DFT results

r2SCAN+rVV10 gives La4N2Sb3Sr2 (space group #139) a N(EF) including spin-orbit coupling of 0.26 per eV per atom. r2SCAN+rVV10 gives AsLa4Te3 (space group #65) a N(EF) including spin-orbit coupling of 0.51 per eV per atom. r2SCAN gives Au5Ti3 (space group #123) a N(EF) including spin-orbit coupling of 0.57 per eV per atom. r2SCAN gives Mn2S6Ta9 (space group #189) a N(EF) including spin-orbit coupling of 0.45 per eV per atom and a binding energy per atom relative to free atoms (SOC included) of 6.16 eV per atom. r2SCAN+rVV10 predicts that I3La4Sn2 (space group #164) has a N(EF) including spin-orbit coupling of 0.33 per eV per atom. r2SCAN+rVV10 predicts that CaZn2Bi2 (space group P-3m1) has a N(EF) including spin-orbit coupling of 0.05 per eV per atom. r2SCAN+U+rVV10 predicts that Cl6LiMnTl2 (space group #164) has a N(EF) including spin-orbit coupling of 0.27 per eV per atom. r2SCAN gives Au3Hf3Ir2 (space group #189) a N(EF) including spin-orbit coupling of 0.48 per eV per atom. r2SCAN predicts that Co5PtS8 (space group F-43m) has a N(EF) including spin-orbit coupling of 0.37 per eV per atom and a binding energy per atom relative to free atoms (SOC included) of 4.18 eV per atom. r2SCAN+rVV10 gives Y2SiTe (space group R3m) a N(EF) including spin-orbit coupling of 0.11 per eV per atom. r2SCAN predicts that Ag3Au12Zn (space group #123) has a N(EF) including spin-orbit coupling of 0.28 per eV per atom. r2SCAN predicts that GaMg4Pt2Si (space group #187) has a N(EF) including spin-orbit coupling of 0.15 per eV per atom. r2SCAN predicts that Y2PtSe (space group R-3m) has a N(EF) including spin-orbit coupling of 0.57 per eV per atom. r2SCAN predicts that FePt6Cu (space group Fm-3m) has a N(EF) including spin-orbit coupling of 0.82 per eV per atom and a binding energy per atom relative to free atoms (SOC included) of 5.11 eV per atom. r2SCAN gives Ag6LaSn6 (space group #71) a N(EF) including spin-orbit coupling of 0.33 per eV per atom. r2SCAN gives Ag4BiP10 (space group #160) a N(EF) including spin-orbit coupling of 0.19 per eV per atom. r2SCAN predicts that GeOsSiY (space group #11) has a N(EF) including spin-orbit coupling of 0.32 per eV per atom. r2SCAN gives Hf2Pd9Sb (space group #123) a N(EF) including spin-orbit coupling of 0.28 per eV per atom. r2SCAN+rVV10 predicts that Sc5Te6 (space group #164) has a N(EF) including spin-orbit coupling of 0.51 per eV per atom. r2SCAN predicts that GaPt4Ti5 (space group #123) has a N(EF) including spin-orbit coupling of 0.54 per eV per atom. r2SCAN predicts that GePt2SiY (space group #129) has a N(EF) including spin-orbit coupling of 0.48 per eV per atom. r2SCAN gives Al4FeIr3 (space group #123) a N(EF) including spin-orbit coupling of 0.21 per eV per atom and a binding energy per atom relative to free atoms (SOC included) of 5.59 eV per atom. r2SCAN+rVV10 predicts that Ba6Bi2NS (space group #225) has a N(EF) including spin-orbit coupling of 0.47 per eV per atom. r2SCAN+rVV10 gives Ba2Sb3 (space group #71) a N(EF) including spin-orbit coupling of 0.42 per eV per atom.